Within r2SCAN meta-GGA, the (01-18) facet of ZrFe₃ in #166 is found to have a surface energy γ of 2.32 J m⁻².